Within DFT (r2SCAN), Cd(Cu) in Cu (remark: the same calculation in PBEsol missed its lab check) is found to have a defect relaxation volume of 8.5 Å3, a strain derivative of the formation energy under tensile biaxial strain in the (111) plane of -111 meV/% and a slope of defect formation energy vs. axial tensile strain, uniaxial stress in the [100] direction of -15 meV/%.
Within LC-ωPBE-D3(BJ)/SMD//B3LYP-D4, the Si–N scission of a water-solvated silicon nitride cluster (SiF3-NHSiH3) by HF in combination with the H3O⁺ cation (microsolvated by 3 additional H2O, c(preassociated etchant) = 1 mol/L, associative path) (remark: this method missed its lab check; in ωB97M-V/SMD it lies below a neighboring minimum, so is no barrier from that side) is found to have a relative free energy of the second transition structure (H transfer) at 25 °C, with the sum of the isolated reactants set to zero of 20.0 kJ mol⁻¹.
V(N)-H(i) in beta-Si3N4 (space group P63/m) (charge -1, spin 1/2, on the N site with 3 Si at a mean 1.74 Å, about C1 symmetry, nucleus: Si with 3 N at 1.79 to 1.82 Å, 2.79 Å from the atom with the most spin) was studied in hybrid DFT (HSE06) (remark: this charge is never the stable one), where its integrated spin magnetization in the atom's Voronoi volume equals 0.133 electrons, its integrated s spin density inside the atomic PAW sphere equals -0.004 electrons, its p-projected spin magnetization within the atom's PAW sphere equals 0.017 electrons and its Nd↑ − Nd↓ in the atom's PAW sphere equals 0.022 electrons.
a capacitor at V = 0 (film: wurtzite Al0.67Sc0.33N (0001), both electrodes: TiN (111) with Ti termination) (8 cation planes thick, ordered alloy with zigzag chains of the rarer cation, rock-salt TiN strained to fit the film, abrupt single-domain model, with 1 N added for each outermost cation at its top interface, polarized away from the top interface) was studied in r2SCAN+rVV10 (remark: not checked against measurements; the electrode is strained by up to 5.6%; an electrode reconstructed), where its Pz(film center)/Pz(bulk) equals 98 %.
Within HSE06-D3//r2SCAN+rVV10, pyridine adsorbed on chlorinated rutile TiO2(110), with 2.6 terminal Cl and 2.6 bridging Cl per nm² (molecularly adsorbed at 0.87 per nm²) (remark: not checked against measurements; depends on the slab's thickness) is found to have an adsorption energy E_ads (negative = exothermic) of -1.67 eV.
Fe on Ga's site at the antiphase boundary on (110) in GaSb (space group F-43m) (charge 0) was studied in DFT (r2SCAN) (remark: not checked against measurements), where its segregation energy at the site closest to the fault plane (negative = bound) equals 0.202 eV and its segregation energy at the lowest-energy site near the fault (negative = bound) equals -0.030 eV.
Mg(Al) in α-Al2O3 (space group R-3c) (lowest formation energy configuration for each q) was studied in hybrid DFT (HSE06) (remark: the supercell may bias an open shell's anisotropy; not checked against measurements), where its lowest principal value of the force dipole tensor at defect charge q = +1, Fermi level at the top of the valence band (positive when it dilates the crystal) equals 7.9 eV, its middle principal elastic dipole moment at charge +1, Fermi level at VBM (sign convention: positive expands the crystal) equals 9.6 eV and its highest principal component of the elastic dipole tensor, P_max (charge state +1, Fermi level at the valence band maximum, positive for expansion of the host) equals 16.4 eV.
the reaction ring-C6* → chain-C6* on Ir(211) (chain-C6: a chain of bare carbon atoms, ring-C6: a ring of bare carbon atoms) was studied in harmonic transition-state theory on optB88-vdW//rev-vdW-DF2 (remark: the same calculation in rev-vdW-DF2 missed its lab check on barriers), where its log10 of the forward rate constant in s⁻¹ at 200 °C equals 4.1, its log10 of the forward rate constant in s⁻¹ at 300 °C equals 5.7, its log10 of the forward rate constant in s⁻¹ at 400 °C equals 6.8 and its log10 of the reverse rate constant in s⁻¹ at 300 °C equals -4.9.